Within MACE-MPA-0 (machine-learned potential), TiVNi2Si4 (#139) is found to have a formation energy from the elements of -0.47 eV/atom.
BaIrRhB2 (#119) was studied in DFT (r2SCAN), where its formation energy from the elements equals -0.60 eV/atom.
MgCu2TiS4 (#82) was studied in DFT (PBEsol), where its formation energy from the elements equals -0.92 eV/atom.
Hf3PtS4Te4 (#10) was studied in PET-OMAD-S (machine-learned potential) (remark: doubtful: it includes the strain energy of another functional's geometry), where its formation energy from the elements equals -0.88 eV/atom.
A two-dimensional structure of CdI2-type HfS2 (1-layer) was studied in MS2 (remark: doubtful: it includes the strain energy of another functional's geometry), where its formation energy from the elements equals -1.68 eV/atom.
Within DFT (r2SCAN), TbNbO4 (#15) (remark: doubtful: it includes the strain energy of another functional's geometry) is found to have a formation energy from the elements of -3.50 eV/atom.
Ta3Ni2 (#139) was studied in DFT (LDA) (remark: doubtful: it includes the strain energy of another functional's geometry), where its formation energy from the elements equals -0.16 eV/atom.
Within hybrid DFT (HSE06), TiCu5 (#216) is found to have a formation energy from the elements of 0.05 eV/atom.
BiSbSSeTe (#12) was studied in r2SCAN+D3(BJ), where its formation energy from the elements equals -0.33 eV/atom.
Within r2SCAN+D3(BJ), NbMn2S6 (#12) is found to have a formation energy from the elements of -0.99 eV/atom.
Within DFT (PBEsol), ordered LiSrAs0.75P0.25 (#6) is found to have a formation energy from the elements of -1.03 eV/atom.
A two-dimensional structure of TaSe2 (#187) (1-layer) was studied in r2SCAN+D3(BJ), where its formation energy from the elements equals -0.83 eV/atom.
La3LuO4Bi4S8 (#107) was studied in SevenNet-0+D3(BJ) (machine-learned potential), where its formation energy from the elements equals -1.88 eV/atom.
Within PET-OMAD-S (machine-learned potential), HfNbV2C4 (#160) is found to have a formation energy from the elements of -0.62 eV/atom.
Within DFT (LDA), ordered Ta2Se1.5S1.5 (#6) (remark: doubtful: it includes the strain energy of another functional's geometry) is found to have a formation energy from the elements of -1.00 eV/atom.
Within MACE-MPA-0 (machine-learned potential), ordered Zr1.5Ti0.5Ta3Si4 (#1) is found to have a formation energy from the elements of -0.77 eV/atom.